Simulation summary

crystal, symmetry, case, functional, remark, static dielectric constant
ScIn3O6, R3, on the lattice of YIn3O6, DFT (PBEsol), -, 18
ScBiSbInO6, "R3, No. 146", under 2 GPa, DFT (PBEsol), -, 27
Na2YBiO4, "P2/m, No. 10", under 2.5 GPa, DFT (r2SCAN), doubtful: two programs disagree under PBEsol, 51
LuBiO3, "R3c, No. 161", -, DFT (r2SCAN), -, 27
Ba4Hf3PbO12, "P4/mmm, No. 123", -, DFT (PBEsol), -, 52
Ba4N2HCl, "R-3m, No. 166", -, DFT (r2SCAN), -, 55
BaPbBO3Br, "P3, No. 143", "biaxial ε∥ = +1.2%, (0001) plane", DFT (r2SCAN), -, 9
Na3NbSe4, I-43m, -, DFT (PBEsol), doubtful, 14
Rb2Li2ThO4, C2/m, "+2.25% biaxial strain in the (010) plane, other dimensions held", DFT (r2SCAN), -, 14
MgCdS2, "Pc, No. 7", -, DFT (PBEsol), -, 10
Sr4Mg2SbAs3, "Cm, No. 8", -, DFT (r2SCAN), -, 14
Cd4ZnS4Se, "R3m, No. 160", "under biaxial strain of +3.6% in the (0001) plane, other dimensions fixed", DFT (r2SCAN), -, 11
In2AlGaSe6, "P1, No. 1", -, DFT (PBEsol), doubtful, 12
Li2ZnPbO4, I-42m, -, DFT (PBEsol), doubtful, 10
MgCa2F6, "P-31m, No. 162", under uniaxial strain of -3% in the [0001] direction, DFT (PBEsol), -, 7
InMoO4F, "C2/m, No. 12", under 3 GPa, DFT (PBEsol), -, 7